interstitial-type O defect near the boundary of non-crystalline Al2O3 on non-crystalline In3GaZn2O8, 0.3 Å into amorphous Al2O3 from interface 1, bonded to 3 Al at charge 0 and to 3 Al + 1 In at charge -2 | HISS (remark: one site in one model; a metastable level in HSE06; the defect moves or rebonds away from this site; its depth differs with its charge; the same calculation in HSE06 missed its lab check) | thermodynamic transition level ε(0/-1) relative to the valence band maximum of amorphous In3GaZn2O8 3.06 eV | thermodynamic transition level ε(-1/-2) relative to the valence band maximum of amorphous In3GaZn2O8 2.16 eV